compound; symmetry; theory; average of the 6 shortest interatomic distances from the Ag site [Å]
Ag₂LaYSe₄; P2/m; r2SCAN; 2.931
Ag₃AlGa₂O₆; C2/m; PBEsol; 2.555
Ag₂CdThTe₄; P2/m; r2SCAN; 3.081
K₂AgTlI₄; P2/m; r2SCAN; 3.218
Ag₂TlInI₄; P2/m; r2SCAN; 3.091